Simulation summary

Crystal & Symmetry & System & Theory & Remark & Result \\
\hline
4H(b)-TaSe$_2$ & - & Lu dopant on a Ta site (site 2 of 2), substituted fraction x = 1/12 & optB88-vdW & doubtful: it includes the strain energy of another functional's geometry & energy of substitution -0.94 eV \\
tetragonal MgZr$_2$Pd$_9$ & P4/mmm & neutral Mg on the Pd site (site 2 of 4), supercell of 24 atoms & r2SCAN+SOC & - & DOS near E$_F$ (about ±0.4 eV) 0.251 states/eV per atom \\
CuSiAsS & R3m & (11-20) surface, 3.8 Å film & v2-sregTM & - & E$_{vac}$ − E$_{VBM}$ 5.44 eV \\
orthorhombic TlAgSnFCl$_5$ & Imm2 & - & PBEsol & doubtful: the cell and its end members may not have kept one structure & mixing energy relative to Tl$_2$SnFCl$_5$ and Ag$_2$SnFCl$_5$ in the I4mm structure -3.493 meV atom⁻¹ \\